LAK gives monoclinic Cr7MoN8 (space group Cm, no. 8) (remark: doubtful: it includes the strain energy of another functional's geometry) an enthalpy of formation of -0.26 eV atom⁻¹.
MACE-MPA-0 (machine-learned potential) gives GaAlNP (space group Cm) an enthalpy of formation of -0.59 eV atom⁻¹.
PBE+U predicts that orthorhombic KCrVO5 (space group Pmn2_1, no. 31) has an enthalpy of formation of -2.18 eV atom⁻¹.
PET-OMat-S (machine-learned potential) gives a 2D form of NbSe2 an enthalpy of formation of -0.85 eV atom⁻¹.
DFT (r2SCAN) gives tetragonal CuScO2 (space group P4/mmm, no. 123) (remark: doubtful: it includes the strain energy of another functional's geometry) an enthalpy of formation of -2.02 eV atom⁻¹.
DFT-PBE predicts that tetragonal TiWSe5 (space group I4mm, no. 107) has an enthalpy of formation of -0.20 eV atom⁻¹.
PBE+U predicts that orthorhombic HoNiO3 has an enthalpy of formation of -2.53 eV atom⁻¹.
vdW-DF-cx gives orthorhombic Ti2SiGe (space group Immm, no. 71) (remark: doubtful: it includes the strain energy of another functional's geometry) an enthalpy of formation of -0.54 eV atom⁻¹.
MACE-MPA-0 (machine-learned potential) predicts that Hf3ZrNb2N6 (space group P-3m1) has an enthalpy of formation of -1.55 eV atom⁻¹.
RPBE gives B2 NiMn an enthalpy of formation of -0.12 eV atom⁻¹.
DFT-PBEsol gives HfSnSi2O8 (space group I-4m2) an enthalpy of formation of -2.68 eV atom⁻¹.
SCAN predicts that tetragonal Pb3GeSe4 (space group P4/mmm, no. 123) (remark: doubtful: it includes the strain energy of another functional's geometry) has an enthalpy of formation of -0.43 eV atom⁻¹.
DFT (r2SCAN) predicts that orthorhombic Sc3GaN4 (space group Cmmm, no. 65) (remark: doubtful: it includes the strain energy of another functional's geometry) has an enthalpy of formation of -1.66 eV atom⁻¹.
AM05 predicts that TaVO5 (space group I4mm) (remark: doubtful: it includes the strain energy of another functional's geometry) has an enthalpy of formation of -2.44 eV atom⁻¹.
rSCAN gives tetragonal Sr3Zr3In2C2 (space group P-4m2, no. 115) (remark: doubtful: it includes the strain energy of another functional's geometry) an enthalpy of formation of -0.16 eV atom⁻¹.
DFT (r2SCAN) gives monoclinic PbGeSb2TeSe4 (space group Cm, no. 8) an enthalpy of formation of -0.26 eV atom⁻¹.